| formula | space group | case | functional | result | measured |
|---|---|---|---|---|---|
| orthorhombic SrCaMgPSb | Cmc2_1, #36 | - | PBEsol | lowest optical phonon at the zone centre (negative if imaginary) 53.26 cm⁻¹ | - |
| monoclinic Ca4PBiBr2 | P2/m, #10 | - | r2SCAN | lowest optical phonon at the zone centre (negative if imaginary) 16.59 cm⁻¹ | - |
| RhSn2 | I4/mcm | - | r2SCAN | lowest optical phonon at the zone centre (negative if imaginary) 88.75 cm⁻¹ | - |
| Lu2Si2O7 | C2/m | +1.5% biaxial strain in the (100) plane | r2SCAN | lowest optical phonon at the zone centre (negative if imaginary) 91.82 cm⁻¹; mean electronic relative permittivity 3.089; long-wavelength refractive index (mean over directions) 1.758 | Lu2Si2O7 (C2/m): refractive index = 1.74 (Ce-doped) |
| monoclinic NaAuSrSe2 | P2/c, #13 | - | MACE-MPA-0 (machine-learned potential) | lowest optical phonon at the zone centre (negative if imaginary) 40.58 cm⁻¹ | - |
| orthorhombic CoAl2 | Cmcm, #63 | - | HSE12s | lowest optical phonon at the zone centre (negative if imaginary) 170.4 cm⁻¹ | - |
| trigonal Sc5YO9 | P31m, #157 | - | PBEsol | lowest optical phonon at the zone centre (negative if imaginary) 76.23 cm⁻¹ | - |
| Cu2ZnTiS2Se2 | Fmm2 | - | PBEsol | lowest optical phonon at the zone centre (negative if imaginary) 56.39 cm⁻¹ | - |